According to RPBE, a (110)-oriented surface of MoSi2-type Ti2Zn (8.5 Å film) has a density of states within about 0.2 eV of the Fermi energy of 1.649 states/eV per atom.
At the DFT-PBE level, a (010)-oriented surface of IrPt (Pmmn) (5.8 Å film) shows a density of states within about 0.2 eV of the Fermi energy of 1.522 states/eV per atom.
At the revPBE level, a (001)-oriented surface of diiron arsenide (P4/nmm) (17.3 Å film) shows a density of states within about 0.2 eV of the Fermi energy of 0.914 states/eV per atom, a spin polarization ratio near the Fermi energy of -52.58 % and a max. atomic spin moment m_s of 2.471 μ_B.
At the DFT (LDA) level, cobalt aluminide (R-3m) shows a density of states within about 0.2 eV of the Fermi energy of 0.918 states/eV per atom, a mean magnitude of the group velocity on the Fermi surface of 3.268 10⁵ m/s, a spin polarization ratio near the Fermi energy of -44.34 % and a max. atomic spin moment m_s of 0.739 μ_B.
At the DFT (r2SCAN) level, a (110)-oriented surface of niobium(IV) carbide (F-43m) (10.2 Å film) shows a density of states within about 0.2 eV of the Fermi energy of 0.386 states/eV per atom.
At the DFT-PBE level, niobium diselenide (P63/mmc) shows a density of states within about 0.2 eV of the Fermi energy of 0.856 states/eV per atom.
At the DFT-PBEsol level, a (100)-oriented surface of Ni2GaSb (Pmn21) (7.3 Å film) shows a density of states within about 0.2 eV of the Fermi energy of 0.719 states/eV per atom.
At the DFT-PBE level, a (110)-oriented surface of molybdenum (15.7 Å film) shows a density of states within about 0.2 eV of the Fermi energy of 0.790 states/eV per atom.